Calculated properties

According to r2SCAN meta-GGA, a (10-10) slab of GaN (gallium mononitride) (thickness t = 11.0 Å) (remark: doubtful: it includes the strain energy of another functional's geometry) has an E_surf of 2.03 J m⁻².
At the vdW-DF level, C49 hafnium digermanide(0 0 1) surface (thickness t = 3.8 Å) (remark: doubtful: it includes the strain energy of another functional's geometry) shows an E_surf of 1.00 J m⁻².
According to r2SCAN+SOC, Al2CTe(11-20) surface (R3m) (thickness t = 16.3 Å) (remark: doubtful: it includes the strain energy of another functional's geometry) has an E_surf of 0.14 J m⁻².
At the r2SCAN meta-GGA level, TaWC(11-20) surface (P3m1) (thickness t = 7.7 Å) shows an E_surf of 3.65 J m⁻².
At the MACE-MPA-0 (machine-learned potential) level, the (010) surface of Hg3ZnSe2Te2 (Cm) (4.4 Å film) shows an E_surf of 0.08 J m⁻².
According to DFT (PBE), orthorhombic manganese monophosphide(0 0 1) surface (Pnma) (thickness t = 11.7 Å) has an E_surf of 1.95 J m⁻².
According to DFT (PBE), w-boron nitride(11-20) surface (P63mc) (thickness t = 5.1 Å) (remark: doubtful: it includes the strain energy of another functional's geometry) has an E_surf of 2.12 J m⁻².
According to SevenNet-0 (machine-learned potential), NaSb(0 0 1) surface (P21/c) (thickness t = 11.0 Å) has an E_surf of 0.14 J m⁻².
According to DFT-LDA, PtAl(1 1 0) surface (P4/mmm) (thickness t = 9.0 Å) (remark: doubtful: it includes the strain energy of another functional's geometry) has an E_surf of 1.30 J m⁻².
At the DFT (PBE) level, the (110) surface of TiNbRu2 (Fm-3m) (6.6 Å film) shows an E_surf of 2.17 J m⁻².
According to MACE-MPA-0 (machine-learned potential), the (001) surface of rock-salt ZnO (Fm-3m) (10.8 Å film) has an E_surf of 0.67 J m⁻².
According to rev-vdW-DF2, ordered W0.5Mo0.5(0 1 0) surface (Cmmm) (thickness t = 8.9 Å) has an E_surf of 3.34 J m⁻².
At the PET-OMat-S (machine-learned potential) level, ordered NiGe0.5Si0.5(0 0 1) surface (P21) (thickness t = 4.7 Å) shows an E_surf of 0.65 J m⁻².
At the DFT (PBEsol) level, BaSrF2I2(0 1 0) surface (P21/m) (thickness t = 4.6 Å) shows an E_surf of 0.28 J m⁻².
At the DFT-LDA level, a (0 1 0) slab of cotunnite (plumbous chloride) (Pnma) (thickness t = 4.5 Å) (remark: doubtful: it includes the strain energy of another functional's geometry) shows an E_surf of 0.31 J m⁻².
According to PET-OMat-S (machine-learned potential), WNi4(1 1 0) surface (I4/m) (thickness t = 12.0 Å) has an E_surf of 2.59 J m⁻².